| Compound | Space group | Case | Method | Remark | Result |
|---|---|---|---|---|---|
| ordered In<sub>0.4</sub>Ga<sub>0.4</sub>Al<sub>0.2</sub>P | Imm2, no. 44 | - | PET-OMat-S (machine-learned potential) | - | lowest ω<sub>opt</sub>(Γ) (< 0 if imaginary) 56.88 cm^-1 |
| Al<sub>5</sub>Cd<sub>2</sub> | I4/mmm, no. 139 | - | PET-OMat-S (machine-learned potential) | - | single-crystal elastic constant C11 89.54 GPa; single-crystal elastic constant C12 58.03 GPa; single-crystal elastic constant C13 42.73 GPa; single-crystal elastic constant C33 92.51 GPa; single-crystal elastic constant C44 -6.49 GPa |
| ZrPtSi | F-43m | (110) surface, 8.6 Å film | DFT-LDA | doubtful: it includes the strain energy of another functional's geometry | surface energy 2.41 J m⁻² |
| AlCo | P6<sub>3</sub>/mmc, no. 194 | - | GGA-PBEsol | - | DOS within ~0.4 eV of E<sub>F</sub> 0.896 states/eV per atom; spin polarization around the Fermi energy -26.62 %; largest atomic spin magnetic moment 0.577 Bohr magnetons |
| Pb<sub>6</sub>S<sub>3</sub>SeTe<sub>2</sub> | P2/m, no. 10 | (110) facet, 11.5 Å thick | PBE0@PBE | - | computed band gap 1.69 eV |
| ordered CdTe<sub>0.5</sub>Se<sub>0.5</sub> | C222, no. 21 | neutral Cd vacancy, biaxially strained by -3.6% in the (110) plane ({100} in cubic notation), cell of 32 atoms, elemental reference states | GGA-PBEsol | - | ΔE<sub>f</sub> 2.43 eV |
| FeCoB2 | I-4m2 | (100) surface, 4.4 Å film | r2SCAN meta-GGA | - | DOS within ~0.2 eV of E<sub>F</sub> 0.590 states/eV per atom; spin polarization around the Fermi energy -28.05 %; largest atomic spin magnetic moment 2.355 Bohr magnetons |
| WSeTe | P6<sub>3</sub>mc, no. 186 | 2D sheet, 2L | r2SCAN+D3(BJ) | doubtful | hole effective mass m<sub>h</sub>* harmonically averaged over directions 0.522 m_0 |
| KYF4 | - | (11-20) film, about 8 Å thick (on the ordered crystal's own axes), with Rb for the outermost K | HSE06@PBE | - | electron affinity 0.91 eV |
| In<sub>2</sub>CaSi<sub>2</sub> | P4mm, no. 99 | Pb at the In position (site 1 of 2), doped with 25% lead | GGA-PBEsol | - | unit-cell edge length c 7.034 Å; doped-site bond distance d<sub>avg</sub>, averaged over the 10 nearest neighbours 3.186 Å; change in cell volume per atom 3.313 % |
| Ga<sub>2</sub>Sc<sub>2</sub>YN<sub>5</sub> | R-3m, no. 166 | Cd at the Ga position, site fraction 1/6 | GGA-PBE | doubtful: it includes the strain energy of another functional's geometry | substitution energy E<sub>sub</sub> 2.44 eV |
| PtTe | R-3m, no. 166 | (11-20) facet, 5.9 Å thick | GGA-PBE | - | WF 4.56 eV |